Computed values

PBE0-D3(BJ) predicts that the gas-phase reaction AlI2 → AlI + I has a Al-I distance to the leaving ligand in the reactant of 2.493 Å, a total Wiberg-Mayer bond order to the leaving ligand of 1.17, a relaxed force constant of the bond that breaks of 149 N/m, a Bader charge on the leaving ligand in the reactant of -0.71 e and an electronic dissociation energy to unrelaxed fragments of 208 kJ/mol.